Simulation summary

[DFT-PBEsol] MnFeNi₆ (space group #123): crystallographic density D_x = 8.955 g/cm^3, mean nearest-neighbour distance = 2.461 angstrom, unit-cell parameter a = 3.500 angstrom, length of lattice vector c = 7.007 angstrom, mean Mn-site bond distance (CN = 12) = 2.489 angstrom
[SG4] YWN3 (space group Pmc21): median energy of optical transitions = 4.889 eV